Computed values

a-InGaZnO (In:Ga:Zn = 3:2:1), O atom (bonded to 1 In, 1 Ga and 1 Zn; to 1 In, 1 Ga and 2 Zn without the defect; 2.78 Å from the defect) at an O vacancy holding one H (charge -1; as H on metal; the missing O was bonded to 1 In, 2 Ga and 1 Zn; nearest metals Ga at 1.8 Å, Ga at 2.2 Å, In at 2.5 Å, Ga at 3.0 Å and Zn at 3.2 Å) by r2SCAN (remark: not checked against measurements; a learned potential made the glass; it may ionize in a larger cell; metals trap two of the electrons, and in HSE06 such forms are almost never as stable as charge +1; includes a lasting rearrangement of the glass; without the cell's charged background, about 0.2 eV higher per unit of positive charge; with the core hole its sign may differ) -> initial-state ΔBE(O 1s) vs. the O mean in the defect-free film 0.35 eV, defect-induced initial-state shift in the O 1s binding energy of the same atom 0.06 eV
bixbyite In2O3 (space group Ia-3, cubic), P replacing O, q = +3, P relaxed off-site to a vacancy–interstitial-like geometry, no electron–phonon scattering, defect density 1e20 cm⁻³ by HSE06 (partly with r²SCAN force constants) + T-matrix and Boltzmann transport (remark: the same calculation in r2SCAN missed its lab check on dopants that give free carriers) -> mean inverse phonon lifetime at 0.5 THz from the defect mass difference alone 0.00025 ns⁻¹, mean inverse phonon lifetime at 1 THz from the defect mass difference alone 0.0038 ns⁻¹, mean inverse phonon lifetime at 1.5 THz from the defect mass difference alone 0.019 ns⁻¹, mean inverse phonon lifetime at 2 THz from the defect mass difference alone 0.059 ns⁻¹, mean inverse phonon lifetime at 3 THz from the defect mass difference alone 0.23 ns⁻¹, mean inverse phonon lifetime at 4 THz from the defect mass difference alone 0.29 ns⁻¹
gas-phase dissociative ionization e⁻ + Hdmamp → CH3C(CH2)(CH3)OH + NMe2⁺ (rearranged) + 2 e⁻, parent molecule: 1-dimethylamino-2-methyl-2-propanol by ωB97M-V//ωB97X-D3(BJ) -> thermochemical onset at 0 K 9.13 eV
reaction Ru(C6H6)(tmm)* → Ru(C6H6)* + tmm* on Ru(0001) precovered with 10.1 H per nm², 1.59 nm² cell, tmm: trimethylenemethane by harmonic transition-state theory on r²SCAN+rVV10//rev-vdW-DF2 (remark: the same calculation in rev-vdW-DF2 missed its lab check on clean surfaces' barriers; the barrier may be too high, as the path starts above the reactants' lowest state; the search may have missed a lower arrangement of the layer; the path may rise further; any barrier to entering the layer is left out; only an estimate, as no saddle converged; may be too fast, as any rise to the separated fragments isn't counted) -> log10 of the reactive sticking probability at 300 °C, assuming no blocking by the layer 0.0
Rh(acac)(CO)2* → Rh(CO)2* + acac* (acac = acetylacetonate) on Rh(111) with a preadsorbed C2H5 layer of 5.1 per nm², 1.57 nm² cell, acac: acetylacetonate by optB88-vdW//rev-vdW-DF2 (remark: the same calculation in rev-vdW-DF2 missed its lab check on clean surfaces' barriers; the barrier may be too high, as the path starts above the reactants' lowest state; a lower path may have been missed) -> transition-state energy relative to the adsorbed reactant 2.35 eV, transition-state energy relative to the gas-phase reactant 0.69 eV
wurtzite AlN (space group P63mc, hexagonal), H–Ti defect pair (H_i–Ti_Al), charge -2, spin 1, about Cs symmetry, nucleus: Al with 4 N at 1.80 to 1.91 Å, 3.15 Å from the atom with the most spin, mean of 2 alike by HSE06 (remark: the isotropic part lacks core polarization) -> a_iso(²⁷Al) 13.4 MHz, ²⁷Al anisotropic hyperfine constant b (A∥ = a + 2b) 0.76 MHz
uncoated GaN(10-10) substrate, ordered monolayer of the sulfonic acid C6H6O3S (R-SO3H → RSO3* + H*, R = phenyl, H* on a surface anion), 3.04 molecules per square nanometre, with 1 in the computational cell by BEEF-vdW on rev-vdW-DF2 geometries (remark: not checked against measurements) -> reaction energy per molecule relative to the uncoated surface and gas-phase molecules (negative = favorable) -3.67 eV
gaseous Sn(OAc), name: (acetato)tin by binary-encounter-Bethe (BEB) theory on G0W0 levels//ωB97X-D3(BJ) (remark: this method missed its lab check) -> maximum total electron-impact ionization cross section 12.2 Å²